Compound; Space group; Case; Method; Remark; Result
Al4 As3 P1; I-42m; -; GFN1-xTB (tight binding); -; B0 68 GPa
Mo1 S4 W1; -; nanosheet, +0.5% in-plane uniaxial strain perpendicular to the shortest lattice vector; GFN1-xTB (tight binding); -; "strain-induced change in total energy 0.315 meV per atom; 2D uniaxial stress σ (positive in tension) 0.585 N/m"
Ga1 O6 Sr2 V1; Fm-3m; -; RPBE; doubtful; orientationally averaged effective hole mass (harmonic average) 1.166 m_0
Ge2 Si1 Sn1; P3m1; -; PBE; -; "length of lattice vector a 4.174 Å; c lattice constant 13.73 Å; ρ 4.681 g/cc; avg. NN distance rNN 2.510 Å"
Hf2ZrTiO8; Cm; -2% biaxial strain in the (010) plane; PBEsol; -; theoretical band-gap energy 2.96 eV
Co6 Ni1 Pt1; P-6m2; -; LAK; -; net magnetic moment μ 1.51 Bohr magnetons per atom
Ge2 Si2 W1 Zr1; C2; -; r²SCAN; -; enthalpy of formation -0.21 eV per atom
Sr2RuNbO6; I4/m; -; PBE; doubtful: it includes the strain energy of another functional's geometry; enthalpy of formation -2.50 eV per atom
CoF2; P42/mnm; +1.6% biaxial strain in the (001) plane, other dimensions held; HSE03; -; theoretical band-gap energy 4.56 eV
HfZr2NbO8; Pmm2; +1% biaxial strain in the (001) plane; PBEsol; doubtful; electronic DOS in a window of about ±0.4 eV centered on the Fermi energy 0.252 states/eV per atom
calcite-type InBO3; R-3c; -; r²SCAN; without LO-TO splitting; maximum zone-center phonon frequency (no LO-TO splitting) 1239 cm⁻¹
Al2 Ga1 Sb3; I-4m2; -; PBEsol; -; volume per atom 29.1 Å^3/atom